Calculated properties

crystal & symmetry & system & method & remark & result \\
\hline
lone tungsten atom on copper (100) carrying 25% of a monolayer of nitrogen & - & - & r2SCAN+rVV10 & this method missed its lab check on metal adatoms; the added element's arrangement is assumed; one such structure, met by chance & ΔE$_{ads}$ relative to the free atom, after incorporation into or rearrangement of the surface -6.816 eV \\
CoSi$_{2}$ & Fm$\bar{3}$m, cubic & La substitutional on Si, rich limits from the elemental reference phases or the onset of spontaneous vacancy formation, neglecting secondary compound phases & PBEsol on r2SCAN geometries & not checked against measurements & solution energy of La under Co-rich conditions, relative to bulk La 2.36 eV; solution energy of La under Si-rich conditions, relative to bulk La 3.23 eV \\
clean In$_{2}$O$_{3}$(111) (bixbyite, space group Ia-3) & - & Si atom (bonded to N and 3 C) of intact adsorbed SiMe3(NMe2), surface coverage 0.56 nm⁻² & PBEsol ΔSCF on r2SCAN+rVV10 geometries & not checked against measurements & Si 2p3/2 binding energy shift with respect to Si bound to one N and 3 C in gaseous (dimethylamino)trimethylsilane 0.38 eV \\
corundum (Al$_{2}$O$_{3}$) & - & complex of a Zn substitutional on Al and a Zn substitutional on Al, defect charge +1, electron spin 3/2, point symmetry ~C1 & PBEsol on HSE06 geometries & the ground state is unsure & combined contribution of all aluminum atoms to the net spin magnetisation -0.01 electrons; combined contribution of all oxygen atoms to the net spin magnetisation 2.65 electrons; combined contribution of all zinc atoms to the net spin magnetisation 0.36 electrons \\
the reaction SiHCl3* → SiHCl2* + Cl* on Si-terminated MnP-type RhSi(011) (axes b < a < c) precovered with 3.8 PF3 per nm² & - & 1.58 nm² cell & optB88-vdW//rev-vdW-DF2 & the same calculation in rev-vdW-DF2 missed its lab check on clean surfaces' barriers & E$_{a}$ from the adsorbed reactant 1.35 eV; TS energy vs. gas-phase reactant 0.77 eV \\
H interstitial near the amorphous SiO$_{2}$/monolayer MoS$_{2}$ interface & - & depth 0.4 Å in 1L-MoS$_{2}$ (from interface 2), 1 O neighbours at q = +1, 1 S neighbours at q = -1 & r2SCAN+rVV10 & one site in one model; a metastable level in HSE06; the same calculation in HSE06 missed its lab check & trap level E$_{t}$(0/-1) measured from E$_{V}$ of the MoS$_{2}$ monolayer 1.60 eV \\
ZB GaAs & - & complex of an O substitutional on As and an interstitial H atom, M$_{tot}$ = 0 μ_B at q = +2, M$_{tot}$ = 1 μ_B at q = +1 & DFT-r2SCAN & one charge is never the lowest (negative U) & total mass-weighted distortion ΔQ (+2/+1) 4.48 amu^½ Å; largest atom displacement on changing charge state, +2/+1 0.81 Å \\
a-GaZnO (Ga:Zn = 1:1) & - & Zn atom (bonded to 4 O and 1 H; to 4 O without the defect; 1.71 Å from the defect) at an O vacancy holding one H (charge -1; as H on metal; the missing O was bonded to 2 Ga and 1 Zn; nearest metals Zn at 1.7 Å, Ga at 1.9 Å, Zn at 2.5 Å, Zn at 3.0 Å and Ga at 3.1 Å) & DFT-r2SCAN & such values missed their lab check; a learned potential made the glass; metals trap two of the electrons; includes a lasting rearrangement of the glass; the sign means little, as η is near 1 & ⁶⁷Zn C_Q -21.4 MHz; electric field gradient asymmetry parameter 0.90 \\
clean Al(111) surface & - & Hf atom (bonded to 3 N and 5 C) of intact adsorbed HfCp(NMe2)3, surface coverage 0.91 nm⁻² & RPBE ΔSCF on r2SCAN+rVV10 geometries & its lab check passed, but had no case like this; its calibration, in a metal, may not carry over; the hole is probably overscreened in this small cell; a charge-transfer final state, so the main line may lie higher; less sure for a transition metal in a compound & E$_{B}$(Hf 4f7/2) (E$_{F}$ = 0, calibrated to one experimental line) 16.36 eV \\
amorphous phase of In-Ga-Zn-O with 1:3:2 cation stoichiometry & - & Ga atom (bonded to 4 O; 3.96 Å from the defect) at interstitial H (charge +1; as a hydroxyl; nearest metals Zn at 2.3 Å, Ga at 2.3 Å, Zn at 2.8 Å, Ga at 2.9 Å and Ga at 3.0 Å) & DFT-r2SCAN & such values missed their lab check; a learned potential made the glass; includes a lasting rearrangement of the glass & ⁷¹Ga quadrupolar coupling constant C_Q 11.9 MHz; electric field gradient asymmetry parameter 0.67 \\
orthorhombic antipolar polymorph of Hf$_{0.5}$Zr$_{0.5}$O$_{2}$ with Pbca symmetry & - & epitaxial constraint: polar phase (011), biaxial strain -3%, orientation of lowest energy for this phase, 1 SQS, Hf$_{16}$Zr$_{16}$O$_{64}$ & r2SCAN+rVV10 & not checked against measurements & total energy difference with respect to the Pca2_1 ferroelectric film -20.4 meV per formula unit \\
V_O with 2 N substituting for 2 adjacent O, near the amorphous HfO$_{2}$/amorphous Al$_{2}$O$_{3}$ interface & - & z = 0.1 Å into amorphous Al$_{2}$O$_{3}$, with z = 0 at interface 1 & DFT-HSE06 & one site in one model; this method missed its lab check & isotropic 14N hyperfine parameter at the most spin-polarized atom in charge state +5 35.3 MHz \\
vacant O site near the boundary between Al$_{2}$SiO$_{5}$ and GaN(0001) & - & 0.8 Å into the amorphous Al2SiO5 from interface 1, the Ga face, (0001), of GaN against Al2SiO5, total charge 0, reaction: the O vacancy + H2 → 2 H on its cations & DFT-r2SCAN & one path at one site in one model; not checked against measurements & backward barrier 1.18 eV \\
a-InZnO (In:Zn = 1:5) & - & O atom (bonded to 2 In and 2 Zn; 2.83 Å from the defect) at interstitial H (charge +1; as a hydroxyl; nearest metals Zn at 2.4 Å, Zn at 2.5 Å, Zn at 2.5 Å, Zn at 2.6 Å and Zn at 2.6 Å) & DFT-r2SCAN & not checked against measurements; a learned potential made the glass; includes a lasting rearrangement of the glass; without the cell's charged background, about 0.2 eV higher per unit of positive charge; with the core hole its sign may differ & O 1s binding energy shift in the initial-state approximation, relative to the O mean in the pristine film 0.04 eV; ΔE$_{B}$(O 1s, initial state) with respect to the same site in the defect-free cell 0.14 eV \\
α-cristobalite SiO$_{2}$(101) surface with 4.9 single silanols/nm² & - & etch step (*O)SiF3 + HCl(g) + H2O(g) → *OH + H2O(g) + SiClF3(g) (HCl breaking the last Si-O back bond, with H2O as the proton's relay; once the site has reacted with 2 HF), computational cell spanning 1.63 nm² in the surface plane & HSE06-D3(BJ)//r2SCAN+rVV10 with a ωB97M-V cluster correction & r2SCAN+rVV10 missed its lab check on barriers; a higher saddle may lie on the way; the saddle covers only a later part of the step; the saddle covers only part of the step; the saddle may be that of another motion & transition-state energy relative to the adsorbed products 0.32 eV \\
gas-phase ligand exchange WH2Cp2 + Al(N(CH3)2)3 → WH(N(CH3)2)Cp2 + AlH(N(CH3)2)2 & - & - & ωB97X-D3(BJ) & - & length of the reacting W–H bond in the first reactant 1.70 Å; Mayer bond order of the reacting W-H bond in the first reactant 0.90; first reactant's Hirshfeld charge on tungsten 0.17 e; R_Al–N (reacting bond in reactant 2) 1.78 Å; Mayer bond order of the reacting Al-N bond in the second reactant 1.11; q(Al) (Hirshfeld, second reactant) 0.58 e \\
the reaction Si3H8* → SiH3SiH2SiH2* + H* on Ni-terminated δ-Ni2Si(100) (axes b < a < c) precovered with 2.9 CH2CHCH2 per nm² & - & 1.05 nm² cell & rev-vdW-DF2 & this method missed its lab check on clean surfaces' barriers; the layer rearranges into a higher form than its reference, and a lower one may exist; an adsorbate has partly split & reverse E$_{a}$ relative to isolated adsorbed products 0.49 eV \\
t-HfO$_{2}$ (001) slab in vacuum (P42/nmc, 2 cation layers) & - & H$_{2}$O adsorbed on both surfaces at 2 per 25 Å² each, indexed to lattice parameters 3.6, 3.6 and 5.2 Å & r2SCAN+rVV10 & the same calculation in HSE06 missed its lab check; it may have no barrier to the lower form; sensitive to the arrangement of H; only metastable; the k-mesh can miss a band edge & ionization energy (IE) from the bulk VBM to the higher of the two faces' vacuum levels 5.88 eV; ionization energy from the bulk VBM at the surface with the lower vacuum level 5.39 eV \\
a-InGaO (In:Ga = 2:1) & - & Ga atom (neighbours O at 1.88, 1.89, 1.90 and 2.00 Å; H at 1.77 Å; nearest metal In at 2.96 Å; 1.77 Å from the defect) at interstitial H (charge -1; as H on metal; nearest metals Ga at 1.8 Å, In at 1.9 Å, Ga at 2.5 Å, Ga at 2.9 Å and Ga at 3.1 Å) & r2SCAN ΔSCF & not checked against measurements; a learned potential made the glass; usually not the lowest form at this charge; without the cell's charged background, about 0.2 eV higher per unit of positive charge & XPS chemical shift ΔE$_{b}$ of the Ga 2p level relative to its mean in the defect-free film -0.27 eV \\
amorphous In-Ga-Zn oxide (In:Ga:Zn = 2:3:1) & - & O atom (bonded to 2 In and 2 Ga; 3.45 Å from the defect) at interstitial H (charge +1; as a hydroxyl; nearest metals Ga at 2.5 Å, In at 2.6 Å, Ga at 2.7 Å, In at 2.9 Å and Ga at 2.9 Å) & DFT-r2SCAN & such values missed their lab check; a learned potential made the glass & ¹⁷O quadrupolar coupling constant C_Q 2.37 MHz; electric field gradient asymmetry parameter 0.60 \\
bilayer of GaSe-type In2SSe (S-In-In-Se from the bottom) on InSe in AbbA AccA stacking & - & stacking sequence read from the bottom up, capital letters denote anions, lattice-matched by strain & HSE06-D3(BJ) on r2SCAN+rVV10 geometries & not checked against measurements; sensitive to the layer spacing, which this method didn't relax & total energy relative to AbbA BaaB stacking 129.46 meV per unit cell \\
a-InZnO (In:Zn = 5:1) & - & O atom (bonded to 3 In and 1 Zn; 2.82 Å from the defect) at an O vacancy with one H 4.1 Å away (charge +1; as H on metal; the missing O was bonded to 4 In; the metals nearest to the vacant site are In at 2.2 Å, In at 2.3 Å, In at 2.5 Å, In at 2.7 Å and Zn at 2.9 Å) & DFT-r2SCAN & not checked against measurements; a learned potential made the glass; without the cell's charged background, about 0.2 eV higher per unit of positive charge; with the core hole its sign may differ & O 1s binding energy shift in the initial-state approximation, relative to the O mean in the pristine film -0.14 eV; ΔE$_{B}$(O 1s, initial state) with respect to the same site in the defect-free cell 0.15 eV \\
gaseous MgCp(NHtBu) & - & name: (tert-butylamido)(cyclopentadienyl)magnesium & ωB97X-D3(BJ) & - & Hirshfeld charge on Mg 0.54 e; total Hirshfeld charge of the cyclopentadienyl group -0.22 e; Hirshfeld charge on the t-butylamido ligand -0.32 e \\
chlorinated rutile TiO2(110), with 2.6 terminal Cl and 2.6 bridging Cl per nm² & - & recoil ejection of Cl from the surface, momentum imparted along the outward normal to the topmost atom, Cl, held to the surface by 1 Cl-Ti bond, 1.15 nm² surface cell at 0 K & DFT-r2SCAN & not checked against measurements & neutral Cl removal energy at frozen geometry 4.14 eV \\
zero-bias junction of FE Hf$_{0.5}$Zr$_{0.5}$O$_{2}$(001) (Pca2_1) with Ti-terminated TiN(111) on both sides & - & 8 cation planes thick, ordered alloy, rock-salt TiN strained to fit the film, abrupt single-domain model, polarization counted from cubic fluorite, with Ta in place of all the outermost cations and 1/2 O added for each outermost cation at its top interface, polarized toward the top interface & PBEsol on r2SCAN+rVV10 geometries & not checked against measurements; the reference film became distorted at an interface & shift in the top-electrode electron injection barrier, referenced to the stoichiometric interface 0.66 eV \\
the reaction MoP(PF3)2* → Mo(PF3)2* + P* on Mo/N-terminated β-Mo2N(001) & - & - & harmonic transition-state theory on RPBE//rev-vdW-DF2 & the saddle has no imaginary mode on a rigid slab & log10 k$_{f}$(200 °C) in s⁻¹ 10.2; log10 k$_{f}$(300 °C) in s⁻¹ 10.6; log10 k$_{f}$(400 °C) in s⁻¹ 11.0; log10 of the backward rate constant in site⁻¹ s⁻¹ at 300 °C and unit coverages 12.6 \\
Ga3AlP4 & P-43m & Ag on Al's site, an ordered alloy & DFT-r2SCAN & this charge state isn't settled & nearest-neighbour Ag–P distance, charge state 0 2.42 Å; Ag displacement from the ideal lattice site, charge state 0 0.09 Å \\
the reactant complex of the gas-phase oxidative addition MoI4 + Si2H6 → Mo(SiH3)2I4 & - & triplet & PBE0-D3(BJ)//ωB97X-D3(BJ) & not checked against measurements & ΔH_298 with respect to the isolated reactants -13.3 kJ/mol \\
amorphous In-Ga oxide (In:Ga = 1:2) & - & Ga atom (bonded to 5 O; 3.36 Å from the defect) (the lower in coupling of 2 such) at an O vacancy holding one H (charge -1; as H on metal; the missing O was bonded to 2 In and 2 Ga; nearest metals In at 1.8 Å, Ga at 2.0 Å, In at 2.1 Å, Ga at 2.5 Å and Ga at 3.7 Å) & HSE06 on r2SCAN geometries & such values missed their lab check; a learned potential made the glass; metals trap two of the electrons, and in HSE06 such forms are almost never as stable as charge +1 & ⁷¹Ga quadrupolar coupling constant C_Q -14.9 MHz \\
additional tungsten atom in the amorphous Zr$_{2}$Al$_{2}$O$_{7}$ matrix & - & charge state q = +4, electron chemical potential at midgap, average over the cells' most stable sites & DD-PBE0 on r2SCAN geometries & not checked against measurements; a learned potential made the glass & solution energy referenced to the isolated W atom -6.86 eV \\
amorphous Si3N4 with 4.3 NH2 and 4.3 NH per nm² & - & etch step (*N)3Si(NH2) + HCl(g) → (*N)2SiCl(NH2) + *NH (HCl breaking the Si-N back bond), initial Si site coordination: 4 N at 1.73/1.73/1.79/1.79 Å, A$_{cell}$ = 1.16 nm² & RPBE//r2SCAN+rVV10 & not checked against measurements; its edge-sharing tetrahedra may be unusually reactive; one patch of a glass that a learned potential made; one site of one small amorphous model; the surface is metastable, as it has a lower form & reaction energy relative to the separated reactants 0.84 eV \\
tetragonal PbZr$_{0.5}$Ti$_{0.5}$O$_{3}$(001) thin film (space group P4mm) with palladium (001) top and bottom electrodes shorted together & - & 17 cation monolayers, PbO-terminated, ordered alloy, fcc Pd electrodes pseudomorphically strained to the film, single domain & r2SCAN+rVV10 & not checked against measurements; an interface reacted & electric field across the film thickness (negative when opposing the polarisation) 0.7 MV/cm \\